m-HfO₂, tungsten–scandium defect pair (W(Hf)–Sc(Hf)), charge 0, spin 1/2, about C1 symmetry, nucleus: O with 1 W at 1.90 Å, 1 Hf at 2.10 Å and 1 Sc at 2.26 Å, 1.9 Å from the atom with the most spin / HSE06 / ¹⁷O Fermi contact term 0.47 MHz / ¹⁷O dipolar hyperfine coupling T (A∥ = a_iso + 2T) -6.34 MHz / e²qQ/h for ¹⁷O -2.75 MHz / nuclear quadrupole coupling asymmetry η 0.51 / atomic spin population (Voronoi partitioning) 0.035 electrons / p contribution to the site's PAW-sphere spin magnetisation 0.012 electrons
alpha-Al₂O₃, zinc–silicon defect pair (Zn(Al)–Si(Al)), charge -1, spin 1/2, about C1 symmetry, nucleus: O with 1 Si at 1.74 Å and 3 Al at 1.88 to 2.09 Å, 1.74 Å from the atom with the most spin / HSE06 (remark: this charge is never the stable one) / ¹⁷O Fermi contact term -99.5 MHz / ¹⁷O dipolar hyperfine coupling T (A∥ = a_iso + 2T) -7.68 MHz / atomic spin population (Voronoi partitioning) 0.053 electrons / spin-up minus spin-down s occupation in the atom's PAW sphere 0.010 electrons / p contribution to the site's PAW-sphere spin magnetisation 0.032 electrons